MoGaAs in P4/nmm was studied in mBEEF, where its D(E) averaged from about 0.2 eV below to about 0.2 eV above EF equals 0.100 states/eV per atom. WSrCd2O6 in C2/m, No. 12 was studied in AM05, where its average volume per atom equals 13.9 Å3/atom. Within MACE-MPA-0 (machine-learned potential), SnAgZr in I4mm, No. 107 (remark: without LO-TO splitting) is found to have an ω_max(Γ) of 152 cm^-1. Within DFT-HSE06, NiRu2W in P4/mmm, No. 123 (+2% uniaxial strain along [001], other dimensions held) (remark: doubtful: differences from other cells or methods may come from unequal k-meshes, smearings or other settings; without LO-TO splitting) is found to have an ω_max(Γ) of 248 cm^-1. Within PET-OMAD-S (machine-learned potential), HfPdGa in P-6m2 is found to have a wavenumber of the lowest-lying optical phonon at the Brillouin zone centre (negative if imaginary) of 90.09 cm^-1. GaInMgTe4 in I-4, No. 82 was studied in DFT-r2SCAN (remark: doubtful), where its electron band mass equals 0.47 m₀. Al2GaBP4 in R3m, No. 160 was studied in DFT-r2SCAN (remark: doubtful), where its εs equals 10.4. Within DFT-r2SCAN, AlTaTi6C4 in P-6m2, No. 187 is found to have an E_f of -0.82 eV atom⁻¹. Within HISS, BiYO2Se in I4mm, No. 107 is found to have a computed band-gap energy of 2.73 eV. beta-Sn in I4_1/amd, No. 141 (+3% uniaxial strain along [110], other dimensions held) was studied in r²SCAN-L, where its D(E) averaged from about 0.2 eV below to about 0.2 eV above EF equals 0.495 states/eV per atom and its mean Fermi velocity ⟨vF⟩ equals 12.27 10⁵ m/s. Within DSH, AlGaInAs3 in Cm, No. 8 is found to have a computed minimum direct band gap of 1.562 eV. Within DFT-PBEsol, CaNiAu in Imma is found to have an E_f of -0.45 eV atom⁻¹.